Simulation summary

MoO3* → MoO2* + O* on Mo(110) by harmonic transition-state theory on RPBE//rev-vdW-DF2 → log10 of the forward rate constant in s⁻¹ at 200 °C 8.4, log10 of the forward rate constant in s⁻¹ at 300 °C 9.1, log10 of the forward rate constant in s⁻¹ at 400 °C 9.6, log₁₀(k_−1/s⁻¹), reverse step, per site with θ = 1 for each reacting adsorbate, T = 300 °C 3.4, log10 of the reactive uptake coefficient per gas-surface collision at T = 300 °C 0.0
the reaction HCOOH* → HCOO* + H* on Ru(10-11) by harmonic transition-state theory on r2SCAN+rVV10//rev-vdW-DF2 (remark: the same calculation in rev-vdW-DF2 missed its lab check on barriers) → log10 of the forward rate constant in s⁻¹ at 200 °C 10.2, log10 of the forward rate constant in s⁻¹ at 300 °C 11.0, log10 of the forward rate constant in s⁻¹ at 400 °C 11.6, log₁₀(k_−1/s⁻¹), reverse step, per site with θ = 1 for each reacting adsorbate, T = 300 °C 0.0, log10 of the reactive uptake coefficient per gas-surface collision at T = 300 °C 0.0